- WRhPt in Imm2, (110) surface, 8.9 Å film: BLYP (remark: doubtful: it includes the strain energy of another functional's geometry) surface energy 1.71 J/m2